According to GFN1-xTB (tight binding), SiGe in I-4 (on the lattice of SiSn) has a bulk modulus K of 46 GPa.

At the r²SCAN+rVV10 level, ordered Cs0.5K0.5GeH3 in Pm shows a hole effective mass (harmonic mean over directions) of 1.111 m0.

According to r²SCAN, ordered Al0.8Ga0.2P in I-4 (on the lattice of Al4GaAs5) has a C13 of 30.01 GPa, a C33 of 103.6 GPa, a C44 of 58.86 GPa, an isotropic Poisson ratio (VRH) of 0.156, a longitudinal acoustic velocity (polycrystalline average) of 7.027 km s⁻¹ and a speed of sound (shear waves, polycrystal) of 4.488 km s⁻¹.

According to PBEsol, Pd3Sn4 in C2/m has a ΔE_f of -0.51 eV atom⁻¹.